Calculated properties

| formula | space group | case | functional | remark | result |
|---|---|---|---|---|---|
| gas-phase dissociative ionization e⁻ + Ta(NMe2)3 → Ta(NMe2)2⁺ + NMe2 + 2 e⁻ | - | - | ωB97M-V//ωB97X-D3(BJ) | not checked against measurements; a ground state's spin is unsure; spin-contaminated | thermochemical reaction threshold ΔE(0 K) 9.45 eV |
| α-cristobalite SiO2(101) with 4.9 single silanols per nm² | - | Cl atom (in Cl4W; bonded to W; Cl-W 2.25 Å; one of 2 alike) of the adsorbed product of the step O-H* + WCl5 → O-WCl4* + HCl, coverage 0.61 per nm² | r2SCAN on r2SCAN+rVV10 geometries | the product may have lower forms | initial-state Bader charge of Cl (no core hole) -0.44 e |
| pristine molybdenum (110) surface | - | one impact of a neutral 15 eV Ar atom, projectile launched perpendicular to the surface, aimed to miss top-layer molybdenum by 0.87 Å and molybdenum 2.1 Å deep by 0.84 Å, 0 K substrate, depths taken from the highest host atom, negative above it | r2SCAN molecular dynamics | one trajectory, not a mean | projectile depth position (t = 49.4 fs) -1.27 Å; projectile depth position (t = 63.6 fs) -1.57 Å; projectile depth position (t = 76.3 fs) -2.04 Å; projectile depth position (t = 88.3 fs) -2.54 Å; projectile depth position (t = 111.8 fs) -3.57 Å; projectile depth position (t = 123.4 fs) -4.09 Å |
| the gas-phase dissociative electron attachment e⁻ + TaF2(OH) → TaF2⁻ + OH | - | - | PBE0-D3(BJ)//ωB97X-D3(BJ) | not checked against measurements; a ground state's spin is unsure | thermochemical reaction threshold ΔE(0 K) 4.11 eV |
| substitutional nitrogen impurity (N_O) in an amorphous oxide of Ga and Zn in the atomic ratio 1:5 | - | net defect charge -1, nitrogen as nitride, bound to gallium at 1.86 Å and to three zinc atoms at 1.87, 1.95 and 2.04 Å | r2SCAN meta-GGA | a learned potential made the glass | highest harmonic frequency from a partial Hessian of the defect atoms only 691 cm⁻¹; Bader charge of that N -1.53 e |
| the reaction CO* → C* + O* on Ir(211) precovered with 3.7 O per nm² | - | 1.09 nm² cell | harmonic transition-state theory on rev-vdW-DF2 | this method missed its lab check on clean surfaces' barriers | log₁₀ of the forward rate constant kf (s⁻¹) at 200 °C -15.6; log₁₀ of the forward rate constant kf (s⁻¹) at 300 °C -10.9; log₁₀ of the forward rate constant kf (s⁻¹) at 400 °C -7.5; common logarithm of the rate constant of the back reaction in s⁻¹ per site, at 300 °C and unit coverages 6.4; common logarithm of the reaction probability per surface collision from the gas phase at 300 °C, layer blocking not included -9.4 |
| amorphous InGaZnO4 (a-InGaZnO4) | - | O atom (bonded to 2 In, 1 Ga and 1 Zn; 3.89 Å from the defect) at interstitial H (charge -1; as a hydroxyl; nearest metals Ga at 2.5 Å, Zn at 2.7 Å, In at 3.0 Å, In at 3.2 Å and Zn at 3.6 Å) | LAK on r2SCAN geometries | such values missed their lab check; a learned potential made the glass; metals trap two of the electrons, and in HSE06 such forms are almost never as stable as charge +1; includes a lasting rearrangement of the glass | ¹⁷O quadrupole coupling C_Q (eQV_zz/h) -3.07 MHz |
| amorphous In-Ga-Zn-O (In:Ga:Zn = 2:1:3) | - | O atom (bonded to 2 In and 1 Ga; 3.90 Å from the defect) at interstitial H (charge -1; as a hydroxyl; nearest metals Zn at 2.3 Å, Zn at 2.4 Å, Zn at 2.5 Å, In at 2.5 Å and Zn at 2.7 Å) | r2SCAN meta-GGA | not checked against measurements; a learned potential made the glass; it may ionize in a larger cell; metals trap two of the electrons, and in HSE06 such forms are almost never as stable as charge +1; includes a lasting rearrangement of the glass; without the cell's charged background, about 0.2 eV higher per unit of positive charge; with the core hole its sign may differ | O 1s binding energy shift in the initial-state approximation, relative to the O mean in the pristine film -0.58 eV; initial-state ΔBE(O 1s) vs. the same atom without the defect -0.17 eV |
| polar orthorhombic (Pca21) Hf0.5Zr0.5O2 with Lu on 12.5% of the cation sites and Nb on 12.5% of the cation sites | - | stress-free, one quasi-random Hf12Zr12Lu4Nb4O64 cell | r2SCAN meta-GGA | - | tr(ε^S)/3 (static, relative) 25.6; low-frequency dielectric constant along [100], the long axis, at constant strain 21.9; εb at fixed strain (static) 27.9; static dielectric constant along the polar c axis at fixed strain 26.8 |
| clean GaN(10-10) | - | reaction Mg (adatom) + Ga (top layer) → Mg (top layer) + Ga (adatom) (an adatom's exchange into the top layer), 1.32 nm² cell | transition-state theory on ωB97M-V//r2SCAN+rVV10 | not checked against measurements | log₁₀ of the first-order rate constant for barrier crossing at 700 °C, in s⁻¹ 9.3; log₁₀ of the first-order rate constant for barrier crossing at 900 °C, in s⁻¹ 9.9; log₁₀ of the first-order rate constant for barrier crossing at 1100 °C, in s⁻¹ 10.3 |
| O-site vacancy in 3:1 In:Ga amorphous oxide (cation atomic ratio) | - | S6 (180-atom structural model) | HSE06 (relaxed in HSE06) | a learned potential made the glass; not checked against measurements; corrected for the glass's own relaxation | minimax barrier for long-range diffusion starting at the lowest-energy site, charge state +2 1.29 eV |
| Al3 Os2 | I4/mmm, tetragonal | Os randomly substituted for Al, defect concentration 10% on the Al sublattice, 6.0 per 100 sites overall, FM starting configuration | LDA on PBEsol geometries | - | average magnitude of the atomic magnetic moments 0.01 μ_B; maximum absolute atomic magnetic moment 0.90 μ_B |
| SnO2:F (P42/mnm, 1.56% of O sites, [F] = 8.6×10²⁰ cm⁻³) | - | periodically repeated neutral dopants, lattice constants fixed at the undoped r2SCAN values, no SOC | r2SCAN meta-GGA | the same calculation in HSE06 missed its lab check | computed doping-induced change in the separation of the host-like conduction and valence band edges -0.051 eV |
| Al (aluminium) | Fm-3m, cubic | P randomly substituted for Al, 5.8 defects per 100 lattice sites | DFT (PBEsol) | - | root-mean-square displacement of atoms from their ideal lattice positions 0.10 Å; largest principal strain against the perfect crystal at equal volume (in any cell, uncertain by up to 2 points) 0.9 % |
| a free-standing (112) film of 8 cation layers cut from tetragonal (P42/nmc) HfO2 | - | indexed on a 3.6 × 3.6 × 5.2 Å cell, bare | PBEsol on r2SCAN+rVV10 geometries | not checked against measurements; it may have no barrier to the lower form; only metastable | surface energy γ (mean of both faces) 1.70 J/m²; energy difference E − Em (m: bulk monoclinic P21/c phase) 618.1 meV per cation; magnitude of the vacuum-level offset between the two faces 0.02 eV |
| the reaction Al(CH2CHCH2)Cl* → AlCl* + CH2CHCH2* on Al/Rh-terminated RhAl(110) | - | - | rev-vdW-DF2 | - | Al–C distance in the transition state, breaking bond 2.85 Å; imaginary frequency of the transition state (magnitude, rigid slab) 95 cm⁻¹; q_ads(TS), net Bader charge 0.26 e; ZPVE correction to the forward barrier height -0.01 eV |
| CH adlayer on the Sc/Si-terminated ScSi(010) surface (c < a < b) | - | periodic surface cell of 1.16 square nanometres | RPBE//rev-vdW-DF2 | not checked against measurements; the program warned about an electronic state | E_form per adsorbate (mean, 0.9 nm⁻², reference states CH4(g), H2(g)) 1.67 eV; E_form per adsorbate (mean, 3.4 nm⁻², reference states CH4(g), H2(g)) 1.73 eV; E_form per adsorbate (mean, 5.2 nm⁻², reference states CH4(g), H2(g)) 1.72 eV; E_form per adsorbate (mean, 6.9 nm⁻², reference states CH4(g), H2(g)) 1.77 eV; E_form per adsorbate (mean, 7.7 nm⁻², reference states CH4(g), H2(g)) 1.76 eV; E_form per adsorbate (mean, 8.6 nm⁻², reference states CH4(g), H2(g)) 1.82 eV |
| aqueous oxidation of the Si-Si bond of Si(OH)3-SiH2BH3⁻ (a cluster model of boron-doped silicon) by peracetic acid | - | 3 extra explicit waters, c(etchant) = 1 mol/L, oxidation in one step | PBE0-D3(BJ)/SMD//B3LYP-D4 | this method missed its lab check | G_rel of the reactant complex (RC) at 25 °C, with the infinitely separated reactants set to zero 11.3 kJ mol⁻¹; Gibbs energy of the transition state relative to the separated reactants (2 Si-O bonds form, Si-Si breaks, O-O breaks and 2 H transfers, 25 °C) 79.8 kJ/mol; ΔGPC relative to isolated reactants (T = 25 °C) -520.2 kJ mol⁻¹ |
| gas-phase reaction [GaMe2(NEtMe)]2 → 2 GaMe2(NEtMe) | - | - | ωB97M(2)//PBE0-D3(BJ) | not checked against measurements | 298 K dissociation enthalpy 192.1 kJ mol⁻¹ |
| the gas-phase dissociative ionization e⁻ + ZrMe4 → ZrMe3⁺ + CH3 + 2 e⁻ | - | - | ωB97M-V//ωB97X-D3(BJ) | not checked against measurements | thermochemical reaction threshold ΔE(0 K) 9.51 eV |
| S substituting for Si at the (101) twin boundary in MnP-type NiSi | - | one solute atom per 1.01 nm² | RPBE | not checked against measurements; the fracture surfaces are metastable | effect of solute on work of separation, per solute atom, Rice-Wang (positive = cohesion-enhancing, negative = embrittling), ground-state solute site on either fracture surface -2.23 eV |
| clean (100)-oriented TiN surface | - | bis(ethylbenzene)molybdenum adsorbed on a full inhibitor layer of pyridine (bound by pyridine → C5H4N* + ½ H2; 4.5 per nm²), less one molecule per cell,, 1.78 nm² periodic slab model | transition-state theory on rev-vdW-DF2//r2SCAN+rVV10 | not checked against measurements; a structure isn't fully relaxed; with estimated vibrations | lg(k_des/s⁻¹), molecular desorption, T = 150 °C 12.9 |
| amorphous Ga2O3 | - | O atom (bonded to 4 Ga; 3.82 Å from the defect) at an O vacancy (charge 0; the missing O was bonded to 2 Ga; nearest metals Ga at 1.3 Å, Ga at 1.6 Å, Ga at 3.0 Å, Ga at 3.5 Å and Ga at 3.7 Å) | HSE06 on r2SCAN geometries | such values missed their lab check; a learned potential made the glass; includes a lasting rearrangement of the glass | ¹⁷O quadrupole coupling C_Q (eQV_zz/h) -3.48 MHz |
| TiSi2 (titanium disilicide) | Fddd, orthorhombic | Se substituting for Si at the (001) stacking fault, R = 1/4[110], b < a < c setting | r2SCAN meta-GGA | not checked against measurements | ΔE_seg (site adjacent to the fault plane, nearest position, negative = segregation favored) -0.191 eV |
| Cl adatom on clean Ag(111) | - | θ = 0.87 nm⁻² | r2SCAN+rVV10 | - | adsorbate net charge from Bader analysis -0.56 e; Δφ upon adsorption 0.30 eV; magnitude of the net Hirshfeld spin moment on the adsorbate 0.00 μ_B |
| CHOH* → CH* + OH* on the N-terminated ε-TaN(10-11) surface | - | - | r2SCAN+rVV10//rev-vdW-DF2 | not checked against measurements | ΔEr (each adsorbed species calculated separately) -2.54 eV |
| tetragonal ZrO2:Mg,Mo (P42/nmc, 3.12% Mg and 3.12% Mo relative to all cations) | - | 0 GPa, Zr30MgMoO64 quasirandom supercell, single configuration | r2SCAN+rVV10 | not checked against measurements | bulk modulus (Voigt–Reuss–Hill average) 190 GPa; GH 66 GPa |
| gaseous RuMe(CO)⁺ | - | triplet, cation of: carbonyl(methyl)ruthenium | B2GP-PLYP-D3(BJ)//ωB97X-D3(BJ) | the singlet is spin-contaminated, so the true gap is probably about twice this | singlet–triplet splitting ΔEST (singlet minus triplet, no ZPE) 0.36 eV |
| GaN | P63mc | slip by 1/3[1-100] on (0001), in the glide set, under 3% compressive strain along the plane's normal, counting the work against that constant stress | PBEsol on r2SCAN geometries | not checked against measurements | γus (normal relaxation only) 2075 mJ/m²; generalized stacking fault energy (GSFE) at the end of the slip path, relaxed only normal to the fault plane 55.5 mJ/m² |
| 4H-SiC(0001) with 1 ML of OH atop Si, after OH-to-F exchange at 6.1 sites per nm² | - | removal of one surface atom as CF4(g), in-plane supercell area: 0.98 nm2 | HSE06//r2SCAN+rVV10 | not checked against measurements; an upper bound; on the hexagonally stacked one of this polytype's two terraces; the starting surface has a lower form | removal energy at the easiest site found, with any ligands taken from the surface 15.86 eV |
| bixbyite indium sesquioxide | - | Ca_In center, charge 0, spin 1/2, on the In site with 6 O at a mean 2.18 Å, about C1 symmetry, nucleus: O with 4 In at 2.12 to 2.25 Å, 2.71 Å from the atom with the most spin | HSE06 hybrid DFT | a lower, rearranged state exists | smallest-magnitude principal value of the ¹⁷O hyperfine tensor 7.64 MHz; oxygen-17 hyperfine interaction tensor eigenvalue with the middle absolute value 8.12 MHz; ¹⁷O A-tensor eigenvalue of largest magnitude -40.0 MHz; core contribution to the ¹⁷O Fermi contact term 13.7 MHz |
| interstitial O in amorphous In-Ga-Zn oxide (In:Ga:Zn = 10:1:1) | - | charge -2, as an oxide ion, with O bonded to In at 2.09 Å, In at 2.16 Å, In at 2.25 Å | r2SCAN meta-GGA | a learned potential made the glass | highest harmonic frequency from a partial Hessian of the defect atoms only 532 cm⁻¹; Bader charge of that O -1.26 e |